Simulation summary

Compound & Space group & Method & Highest Gamma-point phonon wavenumber of the calculated cell [1/cm] \\
\hline
indium selenoiodide & C2/m, monoclinic & PET-OMat-S+D3(BJ) (machine-learned potential) & 213.7 \\